Computed values

r2SCAN-D4/SMD//B3LYP-D4 with no outer waters predicts that the aqueous conversion of [Co(C2H4NO2)3]⁻ (octahedral, quartet, ligand bound by 3 amine N and 3 carboxyl O) to [Co(C2H4NO2)3]⁻ (square pyramidal, doublet, ligand bound by 3 amine N and 2 carboxyl O) (ligand, in any protonation state: glycinate) (remark: not checked against measurements) has a standard Gibbs energy difference (products − reactants) at 25 °C of 41.6 kJ/mol.
ωB97M-V/SMD//B3LYP-D4 with no outer waters predicts that the aqueous conversion of [Pb(H3SiO4)(OH)(H2O)2] (seesaw, singlet, ligand bound by 1 O, protonated at O ×3) to [Pb(H3SiO4)(OH)(H2O)] (trigonal pyramidal, singlet, ligand bound by 1 O, protonated at O ×3) (balanced by liquid water; ligand, in any protonation state: silicate) (remark: not checked against measurements) has a standard Gibbs energy difference (products − reactants) at 25 °C of -5.8 kJ/mol.
ωB97M-V/SMD//B3LYP-D4 with 12 explicit outer waters and a learned potential's vibrations predicts that the aqueous conversion of [Hg(C3H3O4)(H2O)4]⁺ (square pyramidal, singlet, ligand bound by 1 carboxyl O, protonated at carboxyl O) to [Hg(C3H3O4)(H2O)5]⁺ (octahedral, singlet, ligand bound by 1 carboxyl O, protonated at carboxyl O) (balanced by liquid water; ligand, in any protonation state: malonate) (remark: not checked against measurements; unsure by about 10 kJ/mol) has a standard Gibbs energy difference (products − reactants) at 25 °C of 5.0 kJ/mol.
ωB97M-V/SMD//B3LYP-D4 with no outer waters predicts that the aqueous conversion of [CeF3(OH)(H2O)3] (pentagonal bipyramidal, singlet) to [CeF3(OH)(H2O)] (trigonal bipyramidal, singlet) (balanced by liquid water) (remark: not checked against measurements) has a standard Gibbs energy difference (products − reactants) at 25 °C of 5.7 kJ/mol.
r2SCAN-D4/SMD//B3LYP-D4 with no outer waters predicts that the aqueous conversion of [Mg(C2H5O7P2)(H2O)4]⁻ (octahedral, singlet, ligand bound by 2 phosphoryl O, protonated at alcohol O and phosphoryl O) to [Mg(C2H5O7P2)(H2O)3]⁻ (square pyramidal, singlet, ligand bound by 2 phosphoryl O, protonated at alcohol O and phosphoryl O) (balanced by liquid water; ligand, in any protonation state: 1-hydroxyethane-1,1-diphosphonate) (remark: not checked against measurements) has a standard Gibbs energy difference (products − reactants) at 25 °C of 19.4 kJ/mol.
ωB97M-V/SMD//B3LYP-D4 with no outer waters predicts that the aqueous conversion of [Co(NO3)(OH)(H2O)4]⁺ (octahedral, singlet, ligand bound by 1 O) to [Co(NO3)(OH)(H2O)3]⁺ (octahedral, quintet, ligand bound by 2 O) (balanced by liquid water; ligand, in any protonation state: nitrate) (remark: not checked against measurements; a closed shell was kept, though an open one is lower) has a standard Gibbs energy difference (products − reactants) at 25 °C of 1.5 kJ/mol.
LC-ωPBE-D3(BJ)/SMD//B3LYP-D4 with no outer waters gives the aqueous conversion of [Bi(C2H4NO2)2(H2O)3]⁺ (roughly pentagonal bipyramidal, singlet, ligand bound by 2 amine N and 2 carboxyl O) to [Bi(C2H4NO2)2(H2O)2]⁺ (octahedral, singlet, ligand bound by 2 amine N and 2 carboxyl O) (balanced by liquid water; ligand, in any protonation state: glycinate) (remark: not checked against measurements) a standard Gibbs energy difference (products − reactants) at 25 °C of -7.6 kJ/mol.
ωB97M-V/SMD//B3LYP-D4 with 12 explicit outer waters and a learned potential's vibrations gives the aqueous conversion of [Hf(C6H4NO2)(OH)3(H2O)2] (capped octahedral, singlet, ligand bound by 1 carboxyl O and 1 ring N) to [Hf(C6H4NO2)(OH)3(H2O)] (octahedral, singlet, ligand bound by 1 carboxyl O and 1 ring N) (balanced by liquid water; ligand, in any protonation state: picolinate) (remark: not checked against measurements; unsure by about 10 kJ/mol) a standard Gibbs energy difference (products − reactants) at 25 °C of 4.0 kJ/mol.
LC-ωPBE-D3(BJ)/SMD//B3LYP-D4 with no outer waters predicts that the aqueous conversion of [Sc(C4H5O6)(H2O)6]²⁺ (dodecahedral, singlet, ligand bound by 1 alcohol OH and 1 carboxyl O, protonated at alcohol O, carboxyl O and coordinated alcohol O) to [Sc(C4H5O6)(H2O)5]²⁺ (square antiprismatic, singlet, ligand bound by 1 alcohol OH and 2 carboxyl O, protonated at alcohol O, carboxyl O and coordinated alcohol O) (balanced by liquid water; ligand, in any protonation state: L-tartrate) (remark: not checked against measurements) has a standard Gibbs energy difference (products − reactants) at 25 °C of -3.3 kJ/mol.
LC-ωPBE-D3(BJ)/SMD//B3LYP-D4 with no outer waters predicts that the aqueous conversion of [Sc(C2O4)(OH)(H2O)4] (pentagonal bipyramidal, singlet, ligand bound by 2 carboxyl O) to [Sc(C2O4)(OH)(H2O)3] (octahedral, singlet, ligand bound by 2 carboxyl O) (balanced by liquid water; ligand, in any protonation state: oxalate) (remark: not checked against measurements) has a standard Gibbs energy difference (products − reactants) at 25 °C of -11.5 kJ/mol.
PBE0-D3(BJ)/SMD//B3LYP-D4 with no outer waters gives the aqueous conversion of [Fe(CH2N5)2(H2O)4] (octahedral, quintet, ligand bound by 2 ring N) to [Fe(CH2N5)(CH3N5)(OH)(H2O)2] (trigonal bipyramidal, quintet, ligand bound by 2 ring N, protonated at ring N) (balanced by liquid water; ligand, in any protonation state: 5-aminotetrazolate) (remark: not checked against measurements) a standard Gibbs energy difference (products − reactants) at 25 °C of 8.5 kJ/mol.
LC-ωPBE-D3(BJ)/SMD//B3LYP-D4 with no outer waters gives the aqueous conversion of [Sn(SO4)2]²⁻ (distorted pyramidal, with the ion at the apex, singlet, ligand bound by 4 sulfuryl O) to [Sn(SO4)2(H2O)2]²⁻ (seesaw, singlet, ligand bound by 2 sulfuryl O) (balanced by liquid water; ligand, in any protonation state: sulfate) (remark: not checked against measurements) a standard Gibbs energy difference (products − reactants) at 25 °C of 1.2 kJ/mol.
LC-ωPBE-D3(BJ)/SMD//B3LYP-D4 with no outer waters predicts that the aqueous conversion of [Ta(C6H6NO6)(OH)2(H2O)] (pentagonal bipyramidal, singlet, ligand bound by 1 amine N and 3 carboxyl O) to [Ta(C6H6NO6)(OH)2(H2O)2] (dodecahedral, singlet, ligand bound by 1 amine N and 3 carboxyl O) (balanced by liquid water; ligand, in any protonation state: nitrilotriacetate) (remark: not checked against measurements) has a standard Gibbs energy difference (products − reactants) at 25 °C of 27.4 kJ/mol.
LC-ωPBE-D3(BJ)/SMD//B3LYP-D4 with no outer waters predicts that the aqueous conversion of [Zr(C5H8NO2)(OH)3(H2O)] (distorted octahedral, singlet, ligand bound by 1 amine N and 1 carboxyl O) to [Zr(C5H9NO2)(OH)4(H2O)] (octahedral, singlet, ligand bound by 1 carboxyl O, protonated at amine N) (balanced by liquid water; ligand, in any protonation state: L-prolinate) (remark: not checked against measurements) has a standard Gibbs energy difference (products − reactants) at 25 °C of 21.9 kJ/mol.
r2SCAN-D4/SMD//B3LYP-D4 with no outer waters gives the aqueous conversion of [Hg(C2H3N3)2(H2O)3]²⁺ (distorted square pyramidal, singlet, ligand bound by 2 ring N, protonated at ring N ×2) to [Hg(C2H3N3)2(H2O)2]²⁺ (seesaw, singlet, ligand bound by 2 ring N, protonated at ring N ×2) (balanced by liquid water; ligand, in any protonation state: 1,2,4-triazole) (remark: not checked against measurements; a structure keeps a stray imaginary mode) a standard Gibbs energy difference (products − reactants) at 25 °C of -10.5 kJ/mol.
LC-ωPBE-D3(BJ)/SMD//B3LYP-D4 with no outer waters predicts that the aqueous conversion of [Hf(C5HF6O2)(OH)3(H2O)] (distorted octahedral, singlet, ligand bound by 2 carbonyl O) to [Hf(C5HF6O2)(OH)3(H2O)2] (capped octahedral, singlet, ligand bound by 2 carbonyl O) (balanced by liquid water; ligand, in any protonation state: hexafluoroacetylacetonate) (remark: not checked against measurements) has a standard Gibbs energy difference (products − reactants) at 25 °C of 22.5 kJ/mol.
r2SCAN-D4/SMD//B3LYP-D4 with no outer waters gives the aqueous conversion of [B(C6H5O7)(OH)]⁻ (tetrahedral, singlet, ligand bound by 1 alcohol O and 2 carboxyl O, protonated at carboxyl O) to [B(C6H6O7)(OH)2]⁻ (tetrahedral, singlet, ligand bound by 1 alcohol O and 1 carboxyl O, protonated at carboxyl O ×2) (balanced by liquid water; ligand, in any protonation state: citrate) (remark: not checked against measurements) a standard Gibbs energy difference (products − reactants) at 25 °C of 23.1 kJ/mol.
ωB97M-V/SMD//B3LYP-D4 with no outer waters predicts that the aqueous conversion of [Ce(C3H2O4)(OH)(H2O)4]⁺ (distorted pentagonal bipyramidal, singlet, ligand bound by 2 carboxyl O) to [CeO(C3H3O4)(H2O)5]⁺ (pentagonal bipyramidal, singlet, ligand bound by 1 carboxyl O, protonated at carboxyl O) (balanced by liquid water; ligand, in any protonation state: malonate) (remark: not checked against measurements) has a standard Gibbs energy difference (products − reactants) at 25 °C of 10.5 kJ/mol.
ωB97M-V/SMD//B3LYP-D4 with 12 explicit outer waters and a learned potential's vibrations predicts that the aqueous conversion of [In(C2HO4)(H2O)5]²⁺ (octahedral, singlet, ligand bound by 1 carboxyl O, protonated at carboxyl O) to [In(C2HO4)(H2O)4]²⁺ (octahedral, singlet, ligand bound by 2 carboxyl O, protonated at carboxyl O) (balanced by liquid water; ligand, in any protonation state: oxalate) (remark: not checked against measurements; unsure by about 10 kJ/mol) has a standard Gibbs energy difference (products − reactants) at 25 °C of 19.0 kJ/mol.
LC-ωPBE-D3(BJ)/SMD//B3LYP-D4 with no outer waters predicts that the aqueous conversion of [TeOCl(OH)2(H2O)]⁻ (distorted square pyramidal, singlet) to [TeOCl(OH)2]⁻ (seesaw, singlet) (water gained or lost referenced to the liquid) (remark: not checked against measurements) has a standard Gibbs energy difference (products − reactants) at 25 °C of -17.9 kJ/mol.
r2SCAN-D4/SMD//B3LYP-D4 with no outer waters predicts that the aqueous conversion of [HgBr(H2O)4]⁺ (distorted square pyramidal, singlet) to [HgBr(H2O)3]⁺ (tetrahedral, singlet) (balanced by liquid water) (remark: not checked against measurements) has a standard Gibbs energy difference (products − reactants) at 25 °C of 5.2 kJ/mol.
ωB97M-V/SMD//B3LYP-D4 with no outer waters predicts that the aqueous conversion of [Cu(HO2)(H2O2)(O2)(H2O)] (square planar, triplet, ligand bound by 2 O and 1 OH, protonated at O ×2 and coordinated O) to [Cu(HO2)(H2O2)(O2)(H2O)] (square pyramidal, singlet, ligand bound by 3 O and 1 OH, protonated at O ×2 and coordinated O) (ligand, in any protonation state: peroxide) (remark: not checked against measurements; a ligand is largely a radical, so the oxidation state is only formal) has a standard Gibbs energy difference (products − reactants) at 25 °C of 41.2 kJ/mol.
ωB97M-V/SMD//B3LYP-D4 with no outer waters gives the aqueous conversion of [Hf(C7H4O3)(H2O)6]²⁺ (square antiprismatic, singlet, ligand bound by 1 carboxyl O and 1 phenolic O) to [Hf(C7H5O3)(OH)(H2O)5]²⁺ (dodecahedral, singlet, ligand bound by 2 carboxyl O, protonated at phenolic O) (balanced by liquid water; ligand, in any protonation state: salicylate) (remark: not checked against measurements) a standard Gibbs energy difference (products − reactants) at 25 °C of 0.1 kJ/mol.
LC-ωPBE-D3(BJ)/SMD//B3LYP-D4 with no outer waters gives the aqueous conversion of [Ti(C3H5O3)(OH)(H2O)3]²⁺ (distorted octahedral, singlet, ligand bound by 1 alcohol O and 1 carboxyl O, protonated at carboxyl O) to [Ti(C3H5O3)(OH)(H2O)4]²⁺ (octahedral, singlet, ligand bound by 1 alcohol O, protonated at carboxyl O) (balanced by liquid water; ligand, in any protonation state: L-lactate) (remark: not checked against measurements) a standard Gibbs energy difference (products − reactants) at 25 °C of 9.4 kJ/mol.
PBE0-D3(BJ)/SMD//B3LYP-D4 with no outer waters predicts that the aqueous conversion of [Y(C4H3O6)(H2O)6] (capped square antiprismatic, singlet, ligand bound by 1 alcohol O and 2 carboxyl O, protonated at alcohol O) to [Y(C4H3O6)(H2O)5] (dodecahedral, singlet, ligand bound by 1 alcohol O and 2 carboxyl O, protonated at alcohol O) (balanced by liquid water; ligand, in any protonation state: L-tartrate) (remark: not checked against measurements) has a standard Gibbs energy difference (products − reactants) at 25 °C of -14.7 kJ/mol.
ωB97M-V/SMD//B3LYP-D4 with no outer waters gives the aqueous conversion of [Ba(C3H3O4)(H2O)8]⁺ (capped square antiprismatic, singlet, ligand bound by 1 carboxyl O, protonated at carboxyl O) to [Ba(C3H3O4)(H2O)6]⁺ (dodecahedral, singlet, ligand bound by 2 carboxyl O, protonated at carboxyl O) (balanced by liquid water; ligand, in any protonation state: malonate) (remark: not checked against measurements) a standard Gibbs energy difference (products − reactants) at 25 °C of -17.9 kJ/mol.
r2SCAN-D4/SMD//B3LYP-D4 with no outer waters gives the aqueous conversion of [CdBr(H2O)5]⁺ (distorted octahedral, singlet) to [CdBr(H2O)4]⁺ (trigonal bipyramidal, singlet) (water gained or lost referenced to the liquid) (remark: not checked against measurements) a standard Gibbs energy difference (products − reactants) at 25 °C of 7.4 kJ/mol.
LC-ωPBE-D3(BJ)/SMD//B3LYP-D4 with no outer waters predicts that the aqueous conversion of [Mg(C6H4O2)(OH)(H2O)2]⁻ (trigonal bipyramidal, singlet, ligand bound by 2 phenolic O) to [Mg(C6H4O2)(OH)(H2O)]⁻ (tetrahedral, singlet, ligand bound by 2 phenolic O) (balanced by liquid water; ligand, in any protonation state: catecholate) (remark: not checked against measurements) has a standard Gibbs energy difference (products − reactants) at 25 °C of 0.3 kJ/mol.
ωB97M-V/SMD//B3LYP-D4 with no outer waters gives the aqueous conversion of [Hf(C6H4NO2)(OH)(H2O)5]²⁺ (dodecahedral, singlet, ligand bound by 1 carboxyl O and 1 ring N) to [Hf(C6H4NO2)(OH)(H2O)4]²⁺ (pentagonal bipyramidal, singlet, ligand bound by 1 carboxyl O and 1 ring N) (balanced by liquid water; ligand, in any protonation state: picolinate) (remark: not checked against measurements) a standard Gibbs energy difference (products − reactants) at 25 °C of -1.6 kJ/mol.
r2SCAN-D4/SMD//B3LYP-D4 with no outer waters gives the aqueous conversion of [Zn(C2H6O7P2)(H2O)4] (octahedral, singlet, ligand bound by 2 phosphoryl O, protonated at alcohol O and phosphoryl O ×2) to [Zn(C2H6O7P2)(H2O)3] (trigonal bipyramidal, singlet, ligand bound by 2 phosphoryl O, protonated at alcohol O and phosphoryl O ×2) (balanced by liquid water; ligand, in any protonation state: 1-hydroxyethane-1,1-diphosphonate) (remark: not checked against measurements) a standard Gibbs energy difference (products − reactants) at 25 °C of 14.0 kJ/mol.
LC-ωPBE-D3(BJ)/SMD//B3LYP-D4 with no outer waters gives the aqueous conversion of [La(C2O4)2(H2O)4]⁻ (dodecahedral, singlet, ligand bound by 4 carboxyl O) to [La(C2O4)2(H2O)3]⁻ (pentagonal bipyramidal, singlet, ligand bound by 4 carboxyl O) (balanced by liquid water; ligand, in any protonation state: oxalate) (remark: not checked against measurements) a standard Gibbs energy difference (products − reactants) at 25 °C of -0.7 kJ/mol.
r2SCAN-D4/SMD//B3LYP-D4 with no outer waters gives the aqueous conversion of [Mg(C3H3O4)(H2O)4]⁺ (octahedral, singlet, ligand bound by 2 carboxyl O, protonated at carboxyl O) to [Mg(C3H3O4)(H2O)5]⁺ (octahedral, singlet, ligand bound by 1 carboxyl O, protonated at carboxyl O) (balanced by liquid water; ligand, in any protonation state: malonate) (remark: not checked against measurements) a standard Gibbs energy difference (products − reactants) at 25 °C of 1.8 kJ/mol.